symmetric [1-100] tilt GB on the (11-26) plane in hcp Ru | r2SCAN (remark: not checked against measurements) | ideal work of separation 4.88 J m-2
α-quartz silica, B_Si–N_O center, charge +1, spin 1/2, about C1 symmetry, nucleus: O with 1 B at 1.33 Å and 1 Si at 1.64 Å, 2.44 Å from the atom with the most spin | HSE06 | principal component of A(¹⁷O) with the smallest absolute value 0.31 MHz | intermediate-magnitude principal value of the ¹⁷O hyperfine tensor 0.37 MHz | ¹⁷O principal hyperfine coupling constant (largest in magnitude) -12.7 MHz | core spin-polarisation contribution to A_iso(¹⁷O) 3.34 MHz
amorphous InGaZnO4 of low density (5.24 g/cm³), O atom (bonded to 1 In and 2 Ga; 3.58 Å from the defect) at an O vacancy (charge 0; the missing O was bonded to 2 Ga and 1 Zn; nearest metals Ga at 1.7 Å, Ga at 1.8 Å, Zn at 1.9 Å, Zn at 2.9 Å and Zn at 3.6 Å) | LAK on r2SCAN geometries (remark: such values missed their lab check; a learned potential made the glass) | ¹⁷O quadrupole coupling C_Q (eQV_zz/h) 5.83 MHz
bare monoclinic-phase ZrO2 (-111) substrate, surface O atom (bonded to 2 Zr, and to Si of the adsorbate; 0.1 Å above the adsorbate-free surface's top heavy atom) beside reacted SiMe3Cl (split into C3H9Si (on O) and Cl (on Zr)), coverage 0.75 per nm² | r2SCAN+rVV10 (remark: other products may be lower) | shortest O–Zr bond length 2.17 angstrom | max. O-Zr bond distance 2.19 angstrom | O(surface)-Si(adsorbate) bond distance 1.66 angstrom
hydroxylated monoclinic HfO2(-111), with 2.3 terminal OH, 2.3 bridging OH and 2.3 H2O per nm², etch step *Hf + *OH + HF(g) → *Hf-F + H2O(g) (HF turning OH into H2O), 1.31 nm² cell | transition-state theory on rev-vdW-DF2//r2SCAN+rVV10 (remark: not checked against measurements; the products lie above the transition state) | log10 of the first-order rate constant in s⁻¹ for reaction of the adsorbed reactant at 25 °C 9.7 | log10 of the first-order rate constant in s⁻¹ for reaction of the adsorbed reactant at 250 °C 10.9 | log10 of the first-order rate constant in s⁻¹ for reaction of the adsorbed reactant at 600 °C 11.5
MoI2(ads) on O-precovered Mo(110) with an O areal density of 6.2 × 10^14 cm⁻², 1.12 nm² cell | rev-vdW-DF2 (remark: the layer rearranges into a higher form than its reference, and a lower one may exist) | shortest adsorbate-surface Mo-Mo bond length 2.46 angstrom | nearest surface Mo distance from adsorbate I 2.96 angstrom | longest Mo-I bond length in the adsorbate 2.80 angstrom
IrSi growth on Si-terminated IrSi(011) (unit cell with b < a < c) by thermal ALD with IrCl3 dosed first and SiH4 second, doses: 10 Pa for 2 s then 100 Pa for 10 s, with 5 s purges | a mean-field microkinetic model on optB88-vdW//rev-vdW-DF2 (worse than guessing on published processes) (remark: this model missed its lab check; growth from the precursor alone may be false; some by-products' volatility is assumed; saturation is unsure, as dense layers rebuild the surface; unlimited, CVD-like growth from an endless supply of gas, off the film's composition) | net per-cycle Ir growth at 400 °C 2100 atoms/nm² | net per-cycle Si growth at 400 °C 3400 atoms/nm²
interstitial O in amorphous Ga2O3, at a site where it rests at charge 0 as a peroxide ion, with O bonded to Ga at 1.97 Å, Ga at 2.01 Å, and O bonded to Ga at 1.88 Å, Ga at 2.12 Å, Fermi level at the conduction band minimum, against ½O2 | HISS (remark: a learned potential made the glass; not checked against measurements, and a related check on crystals missed; a single hole may be bound too weakly; one site in one model) | defect formation energy, q = -1 -0.75 eV